First-principles data

Task: estimate the r²SCAN result for YNiGa$_{4}$ (Cmcm).
Answer: net spin moment 0.00 Bohr magnetons per atom

Task: estimate the r2SCAN+rVV10 result for KHoTe$_{4}$ (P4/nbm) (remark: 4f moments left out).
Answer: net spin moment 0.00 Bohr magnetons per atom

Q: What does r2SCAN+rVV10 give for Mg$_{4}$Ta$_{6}$O$_{19}$ (I23)?
A: The net spin moment is 0.00 Bohr magnetons per atom.

Task: estimate the HSE06+D3 result for Ca$_{3}$CdO$_{4}$ (Cmmm).
Answer: net spin moment 0.00 Bohr magnetons per atom

Task: estimate the r2SCAN+rVV10 result for CrHf$_{3}$S$_{8}$ (R$\bar{3}$m) (remark: the magnetic order is undecided).
Answer: net spin moment 0.00 Bohr magnetons per atom

Q: What does r2SCAN+rVV10 give for Sr9Sn3N2 (P-3m1)?
A: The net spin moment is 0.06 Bohr magnetons per atom.

Task: estimate the r²SCAN result for L12 Ag$_{3}$Au (Pm$\bar{3}$m).
Answer: net spin moment 0.00 Bohr magnetons per atom

Q: What does r2SCAN+rVV10 give for Mg$_{2}$Sn$_{3}$O$_{8}$ (P6$_{3}$mc)?
A: The net spin moment is 0.00 Bohr magnetons per atom.

Q: What does r2SCAN+rVV10 give for Cu2CdSiSeS3 (Cm)?
A: The net spin moment is 0.00 Bohr magnetons per atom.

Q: What does r2SCAN+D4 give for Bi$_{2}$S (P$\bar{3}$m1)?
A: The net spin moment is 0.00 Bohr magnetons per atom.

Task: estimate the r²SCAN result for Y$_{3}$Cu$_{9}$Al$_{2}$ (Immm).
Answer: net spin moment 0.00 Bohr magnetons per atom

Q: What does r2SCAN+rVV10 give for ZrTi$_{6}$Sn$_{4}$ (R$\bar{3}$m) (remark: the magnetic order is undecided)?
A: The net spin moment is 0.00 Bohr magnetons per atom.